We ran r2SCAN meta-GGA on the 151Eu Mössbauer parameters of CuEuP [P63/mmc] and found that its isomer shift against EuF3 (Eu) is -8.7 mm/s, its quadrupole coupling (Eu) is -5.68 mm/s, its field gradient Vzz (Eu) is -4.52 ×10²¹ V/m² and its field gradient's asymmetry (Eu) is 0.00.
We ran r2SCAN meta-GGA on the 151Eu Mössbauer parameters of EuCa2NaF8 [I4/mmm] and found that its isomer shift against EuF3 (Eu) is 1.7 mm/s.
We ran r²SCAN+rVV10 on the 151Eu Mössbauer parameters of EuRbBr3 [I4/mcm] and found that its isomer shift against EuF3 (Eu) is -13.4 mm/s, its quadrupole coupling (Eu) is 2.04 mm/s, its field gradient Vzz (Eu) is 1.62 ×10²¹ V/m² and its field gradient's asymmetry (Eu) is 0.00.
When the 151Eu Mössbauer parameters of EuV2O9I [Pbcm] is calculated with r2SCAN meta-GGA, the isomer shift against EuF3 (Eu) is 0.7 mm/s.
We ran r2SCAN meta-GGA on the 151Eu Mössbauer parameters of CoEuLaH6 [F-43m] and found that its isomer shift against EuF3 (Eu) is -10.4 mm/s and its quadrupole coupling (Eu) is 0.00 mm/s.
We ran r2SCAN meta-GGA on the 151Eu Mössbauer spectrum of EuNiAs2 [Cmcm] and found that its isomer shift against EuF3 (Eu) is -10.1 mm/s, its quadrupole coupling (Eu) is 4.11 mm/s, its field gradient Vzz (Eu) is 3.27 ×10²¹ V/m² and its field gradient's asymmetry (Eu) is 0.38.
When the 151Eu Mössbauer parameters of GdEuNaH6 [P3] is calculated with r2SCAN meta-GGA, the isomer shift against EuF3 (Eu) is -9.5 mm/s, the quadrupole coupling (Eu) is -1.16 mm/s, the field gradient Vzz (Eu) is -0.92 ×10²¹ V/m² and the field gradient's asymmetry (Eu) is 0.00.
We ran r2SCAN meta-GGA on the 151Eu Mössbauer parameters of NbEuNaKO5 [P4/nmm] and found that its isomer shift against EuF3 (Eu) is 0.4 mm/s.
We ran r2SCAN meta-GGA on the 151Eu Mössbauer parameters of NbEuSr2O6 [P21/c] and found that its isomer shift against EuF3 (Eu) is 2.8 mm/s.